[rev-vdW-DF2] CBrN in #59: electron effective mass = 0.71 m0
[r2SCAN] C10H6As4O4 in #69, -2.4% biaxial strain in the (001) plane: DOS near EF (about ±0.4 eV) = 0.059 states/eV per atom
[r2SCAN+D3(BJ)] TaW2S2Se4 in P3m1, at 4 GPa: mean atomic volume = 19.3 A^3/atom
[r2SCAN] AlNiFe2C in #123 (remark: doubtful): bulk modulus K = 182 GPa
[r2SCAN+SOC] Al5Mn3 in #123: DOS near EF (about ±0.2 eV) = 0.493 states/eV per atom, largest atomic spin magnetic moment = 2.704 μB, maximum on-site orbital magnetic moment (absolute value) = 0.014 μB
[r2SCAN+D3(BJ)] C4H12Br6O4Ta2 in #2, at 1 GPa (remark: without LO-TO splitting): highest Γ-point phonon frequency = 3178 cm⁻¹
[BEEF-vdW] AuNi2ZrHf in #65, +2% biaxial strain in the (001) plane: mean atomic volume = 16.9 A^3/atom
[r2SCAN] GaAlRe2Si2 in #119: electron effective mass = 0.51 m0
[HLE17] HfCdF6 in #123: median energy of optical transitions = 12.16 eV
[PET-OMat-S (machine-learned potential)] Sr2Ni3O5 in Cmmm: isotropic shear modulus μ (Hill approximation) = 51.29 GPa, Hill Young's modulus EH = 128.6 GPa, Poisson's ratio (Hill) = 0.253, polycrystalline P-wave velocity = 5.399 km/s, polycrystalline transverse sound velocity = 3.103 km/s, elastic Debye temperature θD = 431.5 K
[PBEsol] manganese silicon telluride (Mn3Si2Te6) in #163 (remark: not the ground state): mean atomic volume = 25.3 A^3/atom
[rMS-RPBEl] Al4Ag5 in #71, -1.2% biaxial strain in the (010) plane: DOS near EF (about ±0.2 eV) = 0.331 states/eV per atom
[SCAN+rVV10] TiWAl10 in P312, +1.5% biaxial strain in the (0001) plane, other dimensions held (remark: doubtful): net magnetization = 0.11 μ_B/atom
[HSE06@PBE] Cd6S5Te in #5: calculated band gap = 1.65 eV
[PBEsol] CdMgSe2 in #38, on the lattice of MgCdTe2: electron effective mass = 0.17 m0
[r2SCAN+rVV10] SnNb3S5Se3 in #156, at 1.5 GPa: DOS near EF (about ±0.4 eV) = 0.478 states/eV per atom